Pd2CuZn6 (P6/mmm, #191) by r2SCAN => Im ε_inter at ħω = 3 eV 12, Im ε_inter at ħω = 5 eV 6.6
ScCuAu4Al2 (R-3m, #166) by r2SCAN => ρλ along the worst axis 13.2 ×10⁻¹⁶ Ω m²
Cr3NiP2 (Pmc2_1, #26) by r2SCAN => mean Bader charge on chromium atoms 0.85 e, mean Bader charge on nickel atoms -0.12 e, mean Bader charge on phosphorus atoms -1.21 e
Ti6AlAs2 (P-62m, #189) by r2SCAN => abs(CQ) for As 27.5 MHz, highest As NQR frequency 13.7 MHz